First-principles data

## PdTl2F6 (space group P-3m1), (10-11) surface, 10.4 Å film
r²SCAN results
surface energy σ: 0.18 J/m^2

## (010)-oriented CoSc2SiGe surface (space group C2/m), film 5.9 angstroms in thickness
PBEsol results
surface energy σ: 2.14 J/m^2

## (11-20)-oriented ZnAuRh2Ba4 surface (space group P-6m2), film 6.8 angstroms in thickness
r²SCAN results
surface energy σ: 0.56 J/m^2

## (11-20)-oriented Ag2CaS2 surface (space group P-3m1), film 4.1 angstroms in thickness
TM results
remark: doubtful: it includes the strain energy of another functional's geometry
surface energy σ: 0.69 J/m^2

## (001)-oriented CoYGe2 surface (space group Cmcm), film 6.1 angstroms in thickness
HSE06 results
remark: doubtful: it includes the strain energy of another functional's geometry
surface energy σ: 1.31 J/m^2

## (110)-oriented Pt3Ru surface (space group P4/mmm), film 9.7 angstroms in thickness
HSE06 results
remark: doubtful: it includes the strain energy of another functional's geometry
surface energy σ: 2.38 J/m^2

## CrCo2Ge (space group Fm-3m), (110) surface, 4.0 Å film
PBEsol results
surface energy σ: 2.15 J/m^2

## (001)-oriented SnS surface (space group P4/nmm), film 23.0 angstroms in thickness
HISS+SOC results
remark: doubtful: it includes the strain energy of another functional's geometry
surface energy σ: -0.24 J/m^2

## (100)-oriented Ni2SrSi surface (space group Pmmn), film 4.0 angstroms in thickness
r²SCAN results
surface energy σ: 1.35 J/m^2

## (110)-oriented Al2NiPt surface (space group Fm-3m), film 8.4 angstroms in thickness
EAM (force field) results
surface energy σ: 1.11 J/m^2

## (11-20)-oriented Cu2Ni3Ru surface (space group P3m1), film 6.3 angstroms in thickness
PBEsol results
surface energy σ: 2.45 J/m^2

## Mg3Y3IrZn2 (space group P-62m), (10-10) surface, 6.2 Å film
r2SCAN+SOC results
remark: doubtful: it includes the strain energy of another functional's geometry
surface energy σ: 1.14 J/m^2